Computed values

DFT (PBEsol) predicts that m-Hf0.5Zr0.5O2 (space group P21/c) with substitutional La at 12.5% and Si at 6.25% of cation sites plus charge-compensating vacancies at 3.12% of O sites (zero pressure, one Hf13Zr13La4Si2O62 SQS) (remark: not checked against measurements) has a mean high-frequency relative permittivity of 4.90.

r2SCAN meta-GGA predicts that the H_i defect in copper (space group Fm-3m, cubic) (most favorable position, H 6-fold coordinated by Cu, with respect to H in gaseous H2) has a heat of solution without zero-point correction of 0.45 eV and a heat of solution with zero-point correction of 0.45 eV.

HISS predicts that V_O near the a-HfO2/a-InGaZnO4 interface (0.7 Å from interface 1 in a-InGaZnO4, coordinated by 1 Hf, 1 In and 1 Zn, EF at the a-InGaZnO4 VBM, chemical potential referenced to O2 molecules) (remark: one site in one model; a nearby site is lower; a lower state of another sort isn't counted; a lower structure may be missing; not checked against measurements) has a ΔHf (q = +2) of -1.82 eV.

DFT-LDA gives polar orthorhombic (Pca21) Hf0.5Zr0.5O2 with Ti on 6.25% of the cation sites ((111) film, +3% biaxial strain, Hf15Zr15Ti2O64 SQS cell, homogeneous polarization switching via the tetragonal phase) (remark: the same calculation in r2SCAN+rVV10 missed its lab check; real films switch at far lower fields) a theoretical intrinsic coercivity from the steepest slope of the polarization-reversal path, forward of 7.0 MV/cm and an intrinsic coercive field from the maximum slope of the switching path, backward of 6.7 MV/cm.

a collision-limit estimate on CCSD(T)//PBE0-D3(BJ) predicts that the gas-phase reaction GeH3(CF3) → GeH3 + CF3 (remark: not checked against measurements) has an upper-bound log10 k(p→∞) at 200 °C, with k in s⁻¹ of -16.8, an upper-bound log10 k(p→∞) at 300 °C, with k in s⁻¹ of -10.7 and an upper-bound log10 k(p→∞) at 400 °C, with k in s⁻¹ of -6.4.

rev-vdW-DF2 predicts that the elementary step OH* + * → H* + O* on Rh(111) with 9.9 O/nm² pre-adsorbed (simulation cell of 1.01 nm² in the surface plane) (remark: this method missed its lab check on clean surfaces' barriers; the layer rearranges into a higher form than its reference, and a lower one may exist; the search may have missed a lower arrangement of the layer; the products may have a lower form, or attract) has a reverse activation barrier from the separately adsorbed products of 0.61 eV.

PBE0-D3(BJ)//ωB97X-D3(BJ) gives the gas-phase dissociative ionization e⁻ + Cu(CNMe) → Cu + CNMe⁺ + 2 e⁻ (CNMe: methyl isocyanide) (remark: not checked against measurements) a minimum energy thermochemically required for the reaction at 0 K of 11.93 eV.

HSE06 on r2SCAN geometries predicts that an O atom (neighbours Ga at 1.92 Å (which has 5 O), Zn at 1.98 Å (5 O), Zn at 1.98 Å (4 O), Ga at 2.14 Å (4 O); 2.7 Å from the defect) at an O vacancy (charge 0; the missing O was bonded to 1 In, 1 Ga and 2 Zn; nearest metals Ga at 1.7 Å, In at 1.9 Å, Zn at 2.0 Å, Zn at 2.6 Å and Ga at 2.8 Å) in non-crystalline In–Ga–Zn oxide with [In]:[Ga]:[Zn] = 2:1:3 (remark: such values missed their lab check; a learned potential made the glass; it may ionize in a larger cell) has a ¹⁷O quadrupole coupling constant (C_Q) of 2.91 MHz and a ηQ of 0.27.

optB88-vdW//rev-vdW-DF2 gives a CN overlayer on the Al-terminated (110) face of γ-TiAl (simulation cell of 1.37 nm² in the surface plane) (remark: not checked against measurements; the surface itself rearranges; at best metastable in rev-vdW-DF2; lies above a mixture of thinner and denser layers in rev-vdW-DF2; may be far too high, as forms that rebuild the surface were set aside) an adlayer energy of formation normalized per adsorbate, 10.2 adsorbates per nm², reference gases CH4, NH3 and H2 of 1.31 eV and an adlayer energy of formation normalized per adsorbate, 13.9 adsorbates per nm², reference gases CH4, NH3 and H2 of 1.46 eV.

scalar-relativistic LDA gives the K–Mn pair (neutral atoms, isolated) (lowest state found, referenced to the free atoms) (remark: not checked against measurements) an E_int at R = 1.1 Å of 44.14 eV, an E_int at R = 1.2 Å of 28.59 eV, an E_int at R = 1.3 Å of 18.36 eV, an E_int at R = 1.4 Å of 11.75 eV, an E_int at R = 1.5 Å of 7.585 eV and an E_int at R = 1.6 Å of 5.043 eV.

HSE06-D3(BJ)//r2SCAN+rVV10 gives the reaction O-H* + HfCp(NMe2)3 → O-Hf(C5H5)(NMe2)2* + HNMe2 (HfCp(NMe2)3 = (cyclopentadienyl)tris(dimethylamido)hafnium) at a full inhibitor layer of bis(dimethylamino)dimethylsilane (bound by SiMe2(NMe2)2 + H* → SiC4H12N* + C2H7N; 1.7 per nm²), less one molecule per cell, on a-HfO2 with a surface OH coverage of 6.7 per nm² (lateral cell area: 1.19 nm²) (remark: not checked against measurements; from a constrained structure, not a true saddle; one patch of a glass that a learned potential made) a TS energy relative to separated reactants of -1.07 eV, an activation barrier relative to the adsorbed state of 0.62 eV and an inhibitor-induced shift in transition-state energy (inhibited minus uninhibited surface, each at its best site) of 0.67 eV.

LAK on r2SCAN geometries predicts that a Ga atom (bonded to 5 O; 3.33 Å from the defect) at interstitial H (charge +1; as a hydroxyl; nearest metals Ga at 2.4 Å, Ga at 2.5 Å, In at 2.7 Å, Ga at 2.8 Å and Ga at 3.0 Å) in amorphous In-Ga mixed oxide with a molar In-to-Ga ratio of 1:5 (remark: such values missed their lab check; a learned potential made the glass) has a C_Q(⁷¹Ga) of 13.1 MHz.